Na2PdH2 in I4/mmm
functional: r2SCAN
density of states at the Fermi energy: 0.068 per eV per atom

Ir3NiLa2Si4 in P-4m2
functional: r2SCAN
density of states at the Fermi energy: 0.59 per eV per atom

Ga4IrRh3La2 in P-4m2
functional: r2SCAN
density of states at the Fermi energy: 0.44 per eV per atom

AlMoRu2 in P4/mmm
functional: r2SCAN
density of states at the Fermi energy: 0.55 per eV per atom

MgRuSb in Pnma
functional: r2SCAN
density of states at the Fermi energy: 0.50 per eV per atom

Au3Ag2Ge in Cmmm
functional: r2SCAN
density of states at the Fermi energy: 0.30 per eV per atom

NiSc2As2 in P6_3mc
functional: r2SCAN
density of states at the Fermi energy: 0.11 per eV per atom

Ta3ReRu in P4/mmm
functional: r2SCAN
density of states at the Fermi energy: 0.57 per eV per atom

Ba2PdPt in P21/m
functional: r2SCAN
density of states at the Fermi energy: 0.13 per eV per atom

Sc3AsP2 in P-3m1
functional: r2SCAN
density of states at the Fermi energy: 0.11 per eV per atom

Ga3PtCa2 in P6_3/mmc
functional: r2SCAN
density of states at the Fermi energy: 0.33 per eV per atom

Hf3NiCu2 in Cmmm
functional: r2SCAN
density of states at the Fermi energy: 1.01 per eV per atom

In3Bi2O8 in C2/m
functional: r2SCAN
density of states at the Fermi energy: 0.33 per eV per atom

CaCu2GaGe in Imm2
functional: r2SCAN
density of states at the Fermi energy: 0.35 per eV per atom

Rh2NiYSi2 in Imma
functional: r2SCAN
density of states at the Fermi energy: 0.33 per eV per atom

IrVSi in Pnma
functional: r2SCAN
density of states at the Fermi energy: 0.066 per eV per atom

AgSn2GeAs4 in I-42m
functional: r²SCAN+rVV10
density of states at the Fermi energy: 0.28 per eV per atom

Sn5AgAs4 in I4/mmm
functional: r2SCAN
density of states at the Fermi energy: 0.38 per eV per atom

Rh6BaSi4 in P-6m2
functional: r2SCAN
density of states at the Fermi energy: 0.32 per eV per atom

Ga2Mo3TiC2 in P3m1
functional: r2SCAN
density of states at the Fermi energy: 0.42 per eV per atom

Pt5Ti in Cmmm
functional: r2SCAN
density of states at the Fermi energy: 0.79 per eV per atom

Zn6NbTi2 in P6/mmm
functional: r2SCAN
density of states at the Fermi energy: 0.56 per eV per atom

CuRhY2 in Fm-3m
functional: r2SCAN
density of states at the Fermi energy: 0.60 per eV per atom

Zn4Pd2Ca3 in C2/m
functional: r2SCAN
density of states at the Fermi energy: 0.57 per eV per atom